Computed values

Compound, Space group, Case, Functional, Remark, Formation energy with Fermi level at valence band top (charge +1) [eV], Formation energy with Fermi level at valence band top (charge 0) [eV]
Pr2MoB2O9, "P-1, No. 2", "Zr-on-Pr substitution, 2i site, fractional coordinates 0.34, 0.29, 0.95, growth regime where this defect forms most readily", r2SCAN with HSE06 band edges, further charges may be stable, -1.85, 1.46